Calculated properties

clean c-TaN(100), distorted, full inhibitor layer of ethanol (bound by EtOH → C2H5O* + ½ H2), 1.54 nm² slab cell, inhibitor loading 7.8 molecules/nm² | r2SCAN+rVV10 (remark: its electronic state is in doubt) | average O-Ta bond length to the surface: 1.91 Å | average Bader charge on each molecule's largest adsorbed fragment: -0.57 e | change in the cell's dipole moment from the uninhibited surface (positive if its positive end points outward): 0.09 e Å